formula & case & method & remark & WF [eV] \\
\hline
tungsten vanadium selenide WVSe4 & ultrathin sheet, constrained to the WMoSe4 lattice & GGA-PBE & - & 5.33 \\
hafnium bismuth chloride HfBiCl & ultrathin sheet, in-plane εxx = εyy = +3% & GGA-PBE & doubtful & 3.75 \\